DFT results

| Compound | Symmetry | System | Theory | Remark | Ionization energy [eV] |
|---|---|---|---|---|---|
| Pb<sub>3</sub>SnSe<sub>4</sub> | P4/mmm, no. 123 | (110) surface plane, 15.1 Å film | HSE06 | - | 4.33 |
| Pb<sub>3</sub>TeO<sub>4</sub>I<sub>2</sub> | Amm2, no. 38 | (010) surface plane, 11.4 Å film | SCAN+rVV10 | - | 6.61 |
| strontium fluorotitanate | R-3m, no. 166 | (11-20) surface plane, 10.7 Å film | r2SCAN | - | 9.73 |
| TiSn<sub>4</sub>S<sub>9</sub>Se | Cm, no. 8 | two-dimensional crystal, 1 layer | EV93 | - | 5.84 |
| Hg5Se3Te2 | Imm2 | (100) surface, 8.9 Å film | LDA | doubtful: the cells may differ in a second way, such as a distortion that only some of them made, so their differences needn't come from the stated change | 5.29 |
| Rb<sub>2</sub>AgRhCl<sub>6</sub> | Fm-3m, no. 225 | (110) surface plane, 14.0 Å film | MS-B86bl | - | 5.99 |
| MgCu<sub>2</sub>SiS<sub>4</sub> | I-42m, no. 121 | (100) surface plane, 13.4 Å film | r2SCAN | - | 5.68 |
| InGa<sub>2</sub>Te<sub>3</sub> | - | neutral tellurium-site vacancy (site 2 of 6) in a sheet, 36-atom cell | HSE06 | doubtful | 5.45 |
| HgZn2Se2Te | P3m1 | (11-20) surface, 6.3 Å film | r2SCAN+rVV10 | - | 5.66 |
| Y<sub>2</sub>LuScO<sub>6</sub> | P2<sub>1</sub>/c, no. 14 | (010) surface plane, 5.5 Å film | HSE06 | - | 6.48 |
| Ge<sub>2</sub>SeTe | R3m, no. 160 | (11-20) surface plane, 4.1 Å film | vdW-DF3-opt2 | - | 5.08 |
| K<sub>2</sub>Cd<sub>3</sub>SnP<sub>4</sub> | Cm, no. 8 | (010) surface plane, 4.3 Å film | BEEF-vdW | - | 3.62 |